initially clean, unterminated 4H-SiC(112̄0) after adsorbing 7.5 nm⁻² of O, lateral cell area of 1.07 nm²
functional: r2SCAN+rVV10
remark: a rebuilt layer, which a real surface needn't reach; from a provisional projection
avg. ICOHP(Si–C) before modification (intact back bonds, lifted surface Si bound to 3 added O): -9.51 eV
ICOHP on the modified surface averaged over the intact backbonds to C neighbors of a raised surface Si bearing 3 added O: -6.50 eV

Si-Cl cleavage reaction between the HF₂⁻ anion and halogen-etched silicon in aqueous media (cluster model: SiH(SiH₃)₂-Cl), associative attack at 1 molar etchant, with 3 more water molecules included explicitly
functional: DLPNO-CCSD(T)/CBS//B3LYP-D4 plus ωB97M-V/SMD solvation
remark: this method missed its lab check; no saddle was found, so a constrained structure stands in for it
relative free energy of TS2 at 25 °C (Si-Cl cleavage, separated reactants taken as zero): -3.4 kJ mol⁻¹

organosilicate glass (SiCOH) with one methyl group to each Si (modelled as Si22C22O33H66), reaction Si-CH3 + CH3OH → Si-OCH3 + CH4 of one molecule with one Si-CH3 bond, at one 1.84 Å bond picked as typical, with the attacked Si bonded to 3 O and 1 C, and the leaving C to 3 H and 1 Si at angles of 110°, 111° and 112° to the bond, with the molecule beside it, before it reacts
functional: r2SCAN+rVV10
remark: the glass is a bond-switching model
d(Si–C) between the attacked and leaving atoms: 1.84 angstrom
Si···O separation of the attacked centre and the guest molecule's O: 3.69 angstrom
O–H distance (O from the molecule, H the transferred atom): 0.97 angstrom
interatomic distance between the departing C and the migrating H: 2.90 angstrom

(001) facet of monoclinic ZrO₂ hydroxylated to 7.5 bridging OH sites per nm², gain peak (mostly the O-H stretch of OH bonded to Mo and two Zr) in the infrared difference spectrum (after less before, reacting groups only, field normal to the surface, 20 cm-1 line width) of the step O-H* + MoO2Cl2 → O-MoO2Cl* + HCl, lateral cell size 1.1 nm²
functional: r2SCAN+rVV10
remark: such values missed their lab check in r2SCAN+rVV10; the product may have lower forms
harmonic vibrational wavenumber ν̃: 3755 cm^-1